Relaxed structures from a DFT study of an ordered monolayer of the alcohol C10H5F17O (R-OH → RO* + ½ H2, R = 1H,1H,2H,2H-perfluorodecyl) on bare Ru(0001)

They can include metastable forms, forms that only their symmetry keeps from distorting, and reference structures, such as a clean host or a free molecule. Many lattices were held, and may come from another functional. Learned potentials proposed many of the starting structures, and made any amorphous part.

A slab (20 C, 34 F, 8 H, 2 O and 40 Ru atoms), relaxed in rev-vdW-DF2 with the first 20 atoms held:
104
Lattice="1.3485 11.6784 0 -5.394 0 0 0 0 42" pbc="T T F"
Ru -2.697 1.557 1
Ru 0 1.557 1
Ru -4.045 3.893 1
Ru -1.348 3.893 1
Ru -2.697 6.228 1
Ru 0 6.228 1
Ru -4.045 8.564 1
Ru -1.349 8.564 1
Ru -2.697 10.9 1
Ru 0 10.9 1
Ru -4.045 0.779 3.126
Ru -1.349 0.779 3.126
Ru -2.697 3.114 3.126
Ru 0 3.114 3.126
Ru -4.045 5.45 3.126
Ru -1.349 5.45 3.126
Ru -2.697 7.786 3.126
Ru 0 7.786 3.126
Ru -4.045 10.121 3.126
Ru -1.349 10.121 3.126
Ru -4.04 3.892 5.234
Ru -2.684 1.563 5.296
Ru -0.008 1.56 5.273
Ru -1.344 3.881 5.279
Ru -2.704 6.237 5.268
Ru 0.015 6.237 5.269
Ru -4.039 8.566 5.264
Ru -1.346 8.558 5.26
Ru -2.694 10.892 5.258
Ru 0.002 10.903 5.252
Ru -4.018 0.76 7.307
Ru -1.343 5.511 7.31
Ru -2.703 7.793 7.333
Ru 0.004 7.776 7.329
Ru -1.367 10.081 7.311
Ru -1.323 0.746 7.378
Ru -2.693 3.129 7.354
Ru 0.016 3.139 7.351
Ru -4.037 5.453 7.357
Ru -4.074 10.159 7.362
O -4.009 3.935 8.859
O 0.878 11.369 9.066
H -0.948 10.515 9.65
H -4.268 8.978 10.018
C 0.028 10.842 10.095
H -3.781 1.887 10.272
C -3.876 4.049 10.291
H -2.85 4.4 10.498
H -4.587 4.815 10.639
F -1.12 8.108 10.838
C 0.708 9.659 10.783
H -0.192 11.653 10.811
C -4.154 2.691 10.932
H 0.159 2.536 11.073
H -3.856 10.009 11.417
C -0.27 8.869 11.628
F -4.093 7.114 11.91
F -2.079 2.339 12.039
F -4.17 0.326 12.341
C -3.433 2.569 12.26
F -1.076 9.725 12.358
C 0.438 7.91 12.626
F -0.794 5.877 12.683
F -3.52 3.742 12.975
C -3.989 1.422 13.154
C -0.504 6.965 13.465
F -4.211 8.69 13.463
F 0.183 1.829 13.608
F -1.671 7.608 13.756
F -2.027 0.307 13.912
C -3.111 0.994 14.378
F -4.105 5.835 14.539
F -3.147 10.768 14.707
C 0.121 6.486 14.821
F -1.318 4.562 14.89
F -2.684 2.12 15.017
C -3.87 0.081 15.408
F 0.388 7.583 15.584
C -0.796 5.544 15.678
F -0.769 10.204 15.875
F -4.811 0.833 16.047
F -1.819 6.294 16.183
F -4.739 3.786 16.373
C -1.591 11.102 16.491
C -0.031 4.858 16.871
F -2.18 0.407 17.058
F -3.287 9.516 17.058
F -4.531 5.737 17.411
F -2.04 3.704 17.465
C -2.375 10.356 17.633
F -0.898 8.49 17.908
C -0.978 4.365 18.016
F -3.038 11.283 18.384
F -0.03 2.206 18.487
C -1.473 9.514 18.598
F -1.433 5.448 18.708
C -0.309 3.4 19.048
F -0.489 10.319 19.1
F -3.233 8.078 19.386
F -4.56 3.937 19.534
C -2.229 8.877 19.812
F -1.167 3.201 20.073
F -1.345 8.129 20.512
F -2.736 9.822 20.631

A slab (20 C, 34 F, 8 H, 2 O and 40 Ru atoms), relaxed in rev-vdW-DF2 with the first 20 atoms held:
104
Lattice="1.3485 11.6784 0 -5.394 0 0 0 0 42" pbc="T T F"
Ru -2.697 1.557 1
Ru 0 1.557 1
Ru -4.045 3.893 1
Ru -1.348 3.893 1
Ru -2.697 6.228 1
Ru 0 6.228 1
Ru -4.045 8.564 1
Ru -1.349 8.564 1
Ru -2.697 10.9 1
Ru 0 10.9 1
Ru -4.045 0.779 3.126
Ru -1.349 0.779 3.126
Ru -2.697 3.114 3.126
Ru 0 3.114 3.126
Ru -4.045 5.45 3.126
Ru -1.349 5.45 3.126
Ru -2.697 7.786 3.126
Ru 0 7.786 3.126
Ru -4.045 10.121 3.126
Ru -1.349 10.121 3.126
Ru -2.695 1.56 5.234
Ru 0.001 6.225 5.233
Ru 0.004 1.541 5.279
Ru -4.029 3.9 5.281
Ru -1.36 3.9 5.28
Ru -2.696 6.22 5.277
Ru -4.053 8.575 5.272
Ru -1.337 8.567 5.267
Ru -2.703 10.898 5.268
Ru 0.006 10.905 5.26
Ru -4.038 0.769 7.349
Ru -1.363 0.781 7.347
Ru 0.002 3.114 7.303
Ru -2.697 7.845 7.313
Ru -4.051 10.13 7.337
Ru -1.343 10.078 7.325
Ru -2.694 3.119 7.366
Ru -4.043 5.454 7.357
Ru -1.35 5.457 7.357
Ru 0.002 7.798 7.357
O 0.008 6.253 8.843
O -2.676 1.517 8.864
H -1.229 10.916 10.02
C -2.559 1.378 10.296
H -4.734 4.243 10.323
C 0.035 6.311 10.281
H -1.501 1.536 10.561
H -4.413 6.795 10.581
H -0.809 6.936 10.609
H -2.775 11.571 10.629
H -1.08 4.488 10.655
C -1.679 11.661 10.705
H -3.17 2.163 10.765
C -0.07 4.895 10.836
F -1.457 9.006 11.663
C -1.232 11.33 12.111
F -4.958 2.52 12.213
F 0.151 11.319 12.168
C 0.226 4.883 12.321
F -3.831 5.177 12.54
C -1.735 9.948 12.627
F -3.091 10.025 12.749
F -3.02 0.616 12.994
F -1.444 3.362 13.016
C -0.088 3.518 13.004
F -0.516 5.854 12.958
F 0.029 8.761 13.693
F -2.551 7.589 14.027
C -1.101 9.467 13.989
F -3.58 3.098 14.35
F -0.394 1.137 14.486
C -4.913 3.356 14.455
F -0.756 10.554 14.733
C -2.054 8.563 14.848
F 0.31 4.53 15.121
C -0.176 2.21 15.299
F -3.081 9.333 15.315
F -0.379 7.055 15.662
F -1.37 2.66 15.779
F -3.698 0.931 16.038
C -1.359 7.9 16.092
F -3.054 6.219 16.245
C -4.681 1.75 16.51
F -0.791 8.898 16.832
F -0.932 0.093 17
C -2.325 7.077 17.018
F -4.111 2.851 17.083
F -1.025 5.134 17.508
C -0.096 0.982 17.614
F -3.179 7.937 17.647
F -2.67 10.815 17.982
C -1.581 6.225 18.107
F -0.842 1.886 18.315
C -4.592 0.193 18.624
F -0.59 6.971 18.678
F -3.582 5.07 18.752
F -3.608 1.021 19.087
C -2.5 5.702 19.259
F 0.341 10.538 19.474
C -4.004 11.297 19.866
F -1.794 4.822 20.006
F -2.909 6.711 20.056
F -3.146 10.524 20.57
F -0.405 0.608 20.667

A slab (20 C, 34 F, 8 H, 2 O and 40 Ru atoms), relaxed in rev-vdW-DF2 with the first 20 atoms held:
104
Lattice="-8.091 -4.6713 0 1.3485 -7.007 0 0 0 42" pbc="T T F"
Ru -6.742 -10.121 1
Ru -5.394 -7.786 1
Ru -2.697 -7.786 1
Ru -6.743 -5.45 1
Ru -4.045 -5.45 1
Ru -1.348 -5.45 1
Ru -5.394 -3.114 1
Ru -2.697 -3.114 1
Ru 0 -3.114 1
Ru -1.349 -0.779 1
Ru -6.743 -8.564 3.126
Ru -4.046 -8.564 3.126
Ru -5.394 -6.228 3.126
Ru -2.697 -6.228 3.126
Ru 0 -6.228 3.126
Ru -6.743 -3.893 3.126
Ru -4.046 -3.893 3.126
Ru -1.349 -3.893 3.126
Ru -2.697 -1.557 3.126
Ru 0 -1.557 3.126
Ru -6.742 -10.12 5.239
Ru -5.398 -7.781 5.3
Ru -2.694 -7.779 5.258
Ru 0 -7.779 5.284
Ru -4.045 -5.461 5.274
Ru -1.35 -5.46 5.273
Ru -6.731 -5.445 5.279
Ru -5.403 -3.124 5.268
Ru -2.693 -3.113 5.257
Ru 0.009 -3.113 5.272
Ru -4.013 -8.54 7.347
Ru -5.4 -6.215 7.347
Ru -2.699 -6.19 7.342
Ru -4.034 -3.875 7.34
Ru -1.351 -3.887 7.321
Ru 0.013 -1.605 7.333
Ru -1.36 -8.563 7.352
Ru -6.747 -8.545 7.379
Ru -0.007 -6.221 7.364
Ru -6.767 -3.909 7.362
O -6.776 -10.076 8.88
O -3.957 -2.392 8.897
H -4.866 -4.371 9.973
C -6.914 -9.936 10.31
H -2.528 -2.853 10.307
C -3.609 -2.635 10.275
H -0.094 -6.996 10.51
H 0.359 -4.55 10.501
H -7.789 -5.02 10.629
H -5.972 -9.514 10.701
H -2.454 -8.719 10.837
C -4.427 -3.812 10.824
C 0.868 -6.632 10.913
F -2.508 -5.238 10.857
F -4.031 -7.126 11.405
H -5.25 -3.473 11.47
C -3.565 -4.764 11.619
F -5.692 -5.812 12.013
C -4.348 -6.03 12.166
C 0.775 -6.576 12.426
F -0.227 -1.925 12.485
F -0.951 -8.167 12.649
F -2.995 -4.086 12.678
F -0.143 -5.626 12.82
F -6.1 -10.874 12.975
C -1.005 -0.943 13.044
F -3.949 -8.734 13.614
F -5.971 -7.831 13.72
C -4.077 -6.358 13.668
F -2.728 -6.413 13.861
C -4.686 -7.72 14.165
F -4.6 -5.337 14.408
F -0.909 -3.455 14.591
C -0.912 -1.07 14.607
F -7.682 -5.686 14.949
F -2.859 -2.417 14.875
F -0.211 -7.016 15.169
C -1.531 -2.397 15.189
F -4.337 -10.226 15.749
C -4.68 -7.858 15.733
F -6.424 -9.471 15.843
F -3.413 -7.608 16.18
F -5.523 -6.918 16.243
C -5.143 -9.258 16.269
C -1.416 -2.56 16.749
F -1.157 -4.935 16.772
F -3.224 -4.133 16.856
F -0.11 -2.435 17.121
C -1.941 -3.945 17.287
F -2.14 -1.56 17.33
C -5.111 -9.392 17.831
F -6.289 -4.786 17.882
F 1.14 -6.255 18.075
F -3.822 -9.26 18.259
C -5.646 -10.757 18.381
F -5.866 -8.408 18.396
C -1.927 -4.088 18.848
F -1.756 -6.494 18.91
F -3.77 -5.627 19.054
F -0.644 -3.955 19.295
C -2.471 -5.455 19.388
F -2.694 -3.108 19.408
F -5.516 -10.751 19.727
F -2.371 -5.445 20.736

A slab (10 C, 17 F, 4 H, 1 O and 24 Ru atoms), relaxed in rev-vdW-DF2 with the first 12 atoms held:
56
Lattice="-1.3485 7.007 0 -5.394 0 0 0 0 42" pbc="T T F"
Ru -5.394 1.557 1
Ru -2.697 1.557 1
Ru -4.045 3.893 1
Ru -1.349 3.893 1
Ru -5.394 6.228 1
Ru -2.697 6.228 1
Ru -4.045 0.779 3.126
Ru -1.349 0.779 3.126
Ru -5.394 3.114 3.126
Ru -2.697 3.114 3.126
Ru -4.045 5.45 3.126
Ru -1.349 5.45 3.126
Ru -4.049 3.89 5.25
Ru -2.697 1.549 5.271
Ru -5.386 1.557 5.265
Ru -1.337 3.889 5.254
Ru -5.393 6.233 5.284
Ru -2.695 6.227 5.254
Ru -4.04 0.785 7.332
Ru -1.345 0.82 7.33
Ru -5.389 3.068 7.328
Ru -2.693 3.132 7.348
Ru -4.02 5.439 7.345
Ru -1.363 5.462 7.345
O -2.747 4.652 8.892
C -3.001 4.422 10.289
H -4.224 6.212 10.313
H -3.759 3.622 10.359
F -0.471 0.265 10.465
H -2.068 4.058 10.75
C -3.541 5.666 10.989
C -2.474 6.618 11.494
F -2.688 1.377 11.752
H -4.129 5.342 11.862
F -5.728 2.571 12.035
F -1.502 5.922 12.194
C -1.726 0.689 12.452
C -0.732 1.746 13.055
F -2.337 0.017 13.476
F -5.029 1.11 13.557
F -2.418 3.307 13.713
F -5.165 4.405 13.867
C -1.341 2.62 14.211
C -5.746 3.659 14.852
F -1.692 5.611 15.14
F -1.759 1.789 15.206
F -4.767 2.974 15.51
C -1.05 4.647 15.862
F -4.372 5.804 16.139
F -1.974 3.969 16.604
F -4.945 0.576 16.835
C -5.443 5.335 16.848
C -6.036 6.54 17.65
F -5.013 4.415 17.757
F -1.783 6.18 18.281
F -5.129 6.929 18.573

A slab (10 C, 17 F, 4 H, 1 O and 24 Ru atoms), relaxed in rev-vdW-DF2 with the first 12 atoms held:
56
Lattice="-1.3485 7.007 0 -5.394 0 0 0 0 42" pbc="T T F"
Ru -5.394 1.557 1
Ru -2.697 1.557 1
Ru -4.045 3.893 1
Ru -1.349 3.893 1
Ru -5.394 6.228 1
Ru -2.697 6.228 1
Ru -4.045 0.779 3.126
Ru -1.349 0.779 3.126
Ru -5.394 3.114 3.126
Ru -2.697 3.114 3.126
Ru -4.045 5.45 3.126
Ru -1.349 5.45 3.126
Ru -1.342 3.892 5.246
Ru -5.386 1.555 5.267
Ru -2.688 1.554 5.267
Ru -4.037 3.883 5.268
Ru -5.402 6.23 5.264
Ru -2.682 6.236 5.265
Ru -4.048 0.796 7.33
Ru -1.33 0.769 7.328
Ru -2.7 3.07 7.319
Ru -4.016 5.49 7.301
Ru -5.415 3.148 7.377
Ru -1.32 5.421 7.376
O -6.145 4.244 9.066
H -4.365 5.277 9.531
C -5.244 4.785 10.035
H -1.329 6.341 10.275
F -3.214 0.656 10.428
H -4.835 3.956 10.637
C -5.981 5.813 10.901
C -5.035 6.858 11.453
H -1.123 5.317 11.726
F -5.417 1.403 11.933
F -3.92 6.269 12.03
F -2.869 2.621 12.161
C -4.346 0.771 12.522
C -3.439 1.876 13.158
F -4.802 3.826 13.332
F -6.157 6.966 13.523
F -2.446 1.27 13.869
C -4.21 2.867 14.11
F -2.107 3.915 14.524
F -5.176 2.198 14.798
F -3.573 5.919 14.987
C -3.268 3.566 15.15
F -5.238 4.741 15.847
C -3.882 4.863 15.792
F -2.993 2.666 16.138
F -1.379 0.46 17.056
C -3.373 5.163 17.242
F -2.035 4.904 17.327
F -3.508 0.033 17.437
C -3.587 6.645 17.694
F -4.038 4.352 18.113
F -3.363 6.737 19.023

A slab (10 C, 17 F, 4 H, 1 O and 24 Ru atoms), relaxed in rev-vdW-DF2 with the first 12 atoms held:
56
Lattice="-1.3485 7.007 0 -5.394 0 0 0 0 42" pbc="T T F"
Ru -5.394 1.557 1
Ru -2.697 1.557 1
Ru -4.045 3.893 1
Ru -1.349 3.893 1
Ru -5.394 6.228 1
Ru -2.697 6.228 1
Ru -4.045 0.779 3.126
Ru -1.349 0.779 3.126
Ru -5.394 3.114 3.126
Ru -2.697 3.114 3.126
Ru -4.045 5.45 3.126
Ru -1.349 5.45 3.126
Ru -2.694 6.226 5.23
Ru -5.402 1.561 5.274
Ru -2.684 1.558 5.269
Ru -4.052 3.889 5.27
Ru -1.342 3.896 5.261
Ru -5.394 6.218 5.276
Ru -4.046 0.828 7.311
Ru -5.395 3.124 7.336
Ru -2.694 3.074 7.325
Ru -4.039 5.447 7.347
Ru -1.346 0.789 7.361
Ru -1.356 5.446 7.354
O -2.7 6.166 8.862
C -2.758 5.911 10.285
H -2.771 0.595 10.365
H -3.344 4.989 10.43
F -0.364 1.703 10.567
H -1.73 5.727 10.637
C -2.065 0.066 11.032
C -1.05 1.054 11.575
F -2.656 2.792 11.77
H -3.988 6.685 11.887
F -5.726 4.031 12.088
F -0.098 0.38 12.322
C -1.699 2.129 12.5
C -0.732 3.209 13.11
F -2.326 1.456 13.514
F -5.025 2.596 13.632
F -2.43 4.776 13.722
F -5.181 5.868 13.929
C -1.367 4.088 14.248
C -5.779 5.125 14.906
F -0.403 0.055 15.178
F -1.812 3.262 15.236
F -4.812 4.44 15.581
C -6.488 6.115 15.907
F -3.101 0.327 16.158
F -2.004 5.432 16.661
F -5.094 2.038 16.881
C -5.496 6.834 16.881
C -4.765 1.012 17.692
F -5.025 5.929 17.786
F -0.473 0.611 18.364
F -3.843 1.447 18.58

A slab (10 C, 17 F, 4 H, 1 O and 28 Ru atoms), relaxed in rev-vdW-DF2 with the first 14 atoms held:
60
Lattice="-5.394 -4.6713 0 1.3485 -7.007 0 0 0 42" pbc="T T F"
Ru -4.045 -10.121 1
Ru -2.697 -7.786 1
Ru 0 -7.786 1
Ru -4.045 -5.45 1
Ru -1.348 -5.45 1
Ru -2.697 -3.114 1
Ru 0 -3.114 1
Ru -4.045 -8.564 3.126
Ru -1.348 -8.564 3.126
Ru -2.697 -6.228 3.126
Ru 0 -6.228 3.126
Ru -4.045 -3.893 3.126
Ru -1.348 -3.893 3.126
Ru 0 -1.557 3.126
Ru -4.046 -5.449 5.236
Ru -4.037 -10.121 5.274
Ru -2.69 -7.781 5.274
Ru 0.009 -7.796 5.279
Ru -1.35 -5.457 5.275
Ru -2.704 -3.114 5.276
Ru 0.001 -3.105 5.281
Ru -4.039 -8.616 7.333
Ru -1.349 -8.56 7.348
Ru -0.039 -6.209 7.33
Ru -1.304 -3.867 7.328
Ru -2.692 -6.241 7.357
Ru -4.043 -3.878 7.366
Ru -0.008 -1.557 7.378
O -4.004 -5.41 8.863
H -1.938 -4.343 9.803
H -1.791 -6.036 10.34
C -3.813 -5.267 10.296
C -2.319 -5.087 10.533
H -4.398 -4.394 10.63
H -4.199 -6.178 10.781
F 0.18 -3.944 11.07
C -1.951 -4.573 11.904
F -0.017 -5.931 12.044
C -0.402 -4.616 12.121
F -2.373 -3.265 12.057
F -3.058 -8.283 12.638
F -2.555 -5.314 12.897
F -0.125 -2.65 13.416
C 0.136 -3.993 13.453
F -3.442 -10.196 13.706
C -3.716 -8.86 13.69
F -0.999 -7.749 14.198
F -0.539 -4.551 14.498
C -3.184 -8.24 15.036
F -3.512 -6.917 15.073
C -1.632 -8.366 15.239
F -2.65 -2.685 15.24
F -0.201 -0.337 15.798
F -3.804 -8.885 16.067
C -1.101 -7.729 16.571
F -1.364 -6.39 16.564
C -0.911 -0.888 16.806
F -0.576 -2.192 16.922
F -1.734 -8.301 17.635
F 0.762 -7.263 17.957

A slab (10 C, 17 F, 4 H, 1 O and 28 Ru atoms), relaxed in rev-vdW-DF2 with the first 14 atoms held:
60
Lattice="-5.394 -4.6713 0 1.3485 -7.007 0 0 0 42" pbc="T T F"
Ru -4.045 -10.121 1
Ru -2.697 -7.786 1
Ru 0 -7.786 1
Ru -4.045 -5.45 1
Ru -1.348 -5.45 1
Ru -2.697 -3.114 1
Ru 0 -3.114 1
Ru -4.045 -8.564 3.126
Ru -1.348 -8.564 3.126
Ru -2.697 -6.228 3.126
Ru 0 -6.228 3.126
Ru -4.045 -3.893 3.126
Ru -1.348 -3.893 3.126
Ru 0 -1.557 3.126
Ru -4.042 -10.119 5.26
Ru -2.693 -7.786 5.274
Ru 0 -7.787 5.26
Ru -4.04 -5.455 5.26
Ru -1.352 -5.446 5.274
Ru -2.688 -3.113 5.278
Ru 0.001 -3.124 5.278
Ru -1.378 -8.579 7.338
Ru -4.042 -8.528 7.338
Ru -2.664 -6.254 7.341
Ru -1.344 -3.898 7.335
Ru 0.011 -6.238 7.357
Ru -4.051 -3.892 7.355
Ru 0.005 -1.561 7.361
O 1.33 -7.006 8.876
H -2.664 -10.05 10.053
C 1.207 -6.898 10.314
H 0.204 -6.5 10.53
H -0.069 -0.907 10.732
F -2.842 -5.399 10.803
C -3.109 -10.639 10.879
F -1.469 -3.114 10.968
H -3.54 -9.926 11.594
C -3.369 -4.397 11.596
C -2.189 -3.492 12.075
F -4.577 -7.82 12.377
F -0.756 -5.323 12.611
F -2.73 -2.364 12.633
F -3.908 -5.015 12.711
C -1.216 -4.136 13.123
C 0.026 -3.245 13.492
F -0.42 -2.004 13.837
F -2.525 -7.304 13.968
F -4.017 -9.701 14.293
F -1.917 -4.389 14.262
C -4.491 -8.475 14.673
C -3.278 -7.562 15.076
F -0.35 -6.977 15.544
F -3.773 -6.386 15.564
F -1.795 -9.342 15.689
F 0.118 -3.949 15.778
C -2.337 -8.183 16.166
C -1.142 -7.27 16.6
F -1.58 -6.121 17.155
F -3.065 -8.462 17.285
F -0.406 -7.942 17.514

A slab (10 C, 17 F, 4 H, 1 O and 28 Ru atoms), relaxed in rev-vdW-DF2 with the first 14 atoms held:
60
Lattice="-5.394 -4.6713 0 1.3485 -7.007 0 0 0 42" pbc="T T F"
Ru -4.045 -10.121 1
Ru -2.697 -7.786 1
Ru 0 -7.786 1
Ru -4.045 -5.45 1
Ru -1.348 -5.45 1
Ru -2.697 -3.114 1
Ru 0 -3.114 1
Ru -4.045 -8.564 3.126
Ru -1.348 -8.564 3.126
Ru -2.697 -6.228 3.126
Ru 0 -6.228 3.126
Ru -4.045 -3.893 3.126
Ru -1.348 -3.893 3.126
Ru 0 -1.557 3.126
Ru -4.04 -10.125 5.269
Ru -2.694 -7.792 5.272
Ru -0.002 -7.785 5.267
Ru -1.345 -5.457 5.274
Ru -4.043 -5.44 5.266
Ru -2.706 -3.118 5.274
Ru 0.004 -3.114 5.285
Ru -4.057 -8.556 7.33
Ru -1.336 -8.55 7.337
Ru -2.689 -6.269 7.342
Ru -0.026 -6.23 7.337
Ru -1.32 -3.886 7.328
Ru -0.008 -1.584 7.323
Ru -4.034 -3.914 7.401
O -4.186 -4.132 9.358
H -2.953 -5.83 9.555
H -1.552 -3.713 9.634
C -3.303 -4.913 10.122
C -2.09 -4.078 10.54
F -4.563 -8.292 10.721
F -0.598 -5.934 10.725
H -3.842 -5.296 11.01
H -2.436 -3.184 11.08
C -1.1 -4.833 11.397
C 0.109 -3.947 11.843
F -2.3 -8.222 12.158
F -3.844 -10.434 12.408
F -0.405 -2.789 12.368
F -1.726 -5.306 12.535
C -4.316 -9.25 12.902
C -3.083 -8.346 13.274
F -3.539 -7.114 13.638
F -0.243 -7.714 13.752
F 0.365 -4.822 14.038
F -3.055 -3.118 14.049
C -2.197 -8.911 14.444
C -0.994 -7.988 14.858
F -4.802 -5.074 15.326
F -1.498 -6.822 15.357
F -2.978 -9.082 15.549
F -0.858 -2.762 15.466
C -1.398 -1.604 15.945
C -0.202 -0.694 16.38
F 0.71 -6.551 16.936
F -2.123 -1.884 17.066
F -4.863 -6.039 17.296
